AtCa2NaO6 (space group P21/c); HSE06; computed minimum direct energy gap: 3.24 eV; computed electronic band gap Eg with SOC included: 3.19 eV; computed smallest same-k valence-to-conduction gap with SOC: 3.29 eV
Cd2HLiO7Se2 (space group P21/c); HSE06; computed minimum direct energy gap: 5.15 eV; computed electronic band gap Eg with SOC included: 5.12 eV
Ce2Cl3N (space group Ibam); HSE06; computed minimum direct energy gap: 3.84 eV
Bi2NpRb3S6 (space group C2/m); r2SCAN+rVV10; computed minimum direct energy gap: 1.16 eV; computed electronic band gap Eg with SOC included: 0.40 eV
Fe2NbS3 (space group P21/m); HSE06; computed minimum direct energy gap: 0.49 eV
Cl2MnN2 (space group C2/m); HSE06; computed minimum direct energy gap: 5.24 eV
KSb(PO4)2 (space group R-3); HSE06; computed minimum direct energy gap: 5.39 eV; computed electronic band gap Eg with SOC included: 5.22 eV; computed smallest same-k valence-to-conduction gap with SOC: 5.39 eV
AsCl2Rb5Se4 (space group Amm2); HSE06; computed minimum direct energy gap: 2.35 eV; computed electronic band gap Eg with SOC included: 2.34 eV
HO4RbSiSr (space group P21); r2SCAN; computed minimum direct energy gap: 4.68 eV
C6CoCs2N6Na (space group P21/c); HSE06; computed minimum direct energy gap: 6.88 eV; computed electronic band gap Eg with SOC included: 6.85 eV
Sr3Ti2MoO9 (space group C2/m); HSE06; computed minimum direct energy gap: 0.68 eV
Ca3O13P4 (space group C2/c); HSE06; computed minimum direct energy gap: 7.26 eV; computed electronic band gap Eg with SOC included: 7.23 eV
O6Pb2TiV (space group I4mm); HSE06; computed minimum direct energy gap: 3.36 eV; computed electronic band gap Eg with SOC included: 3.31 eV
NaP2S6V (space group Fdd2); HSE06; computed minimum direct energy gap: 2.43 eV
Ca5Cl5Ga (space group C2/m); HSE06; computed minimum direct energy gap: 1.08 eV; computed electronic band gap Eg with SOC included: 1.02 eV
K3Sr2PaO6 (space group C2/m); HSE06; computed minimum direct energy gap: 5.42 eV; computed electronic band gap Eg with SOC included: 5.11 eV; computed smallest same-k valence-to-conduction gap with SOC: 5.19 eV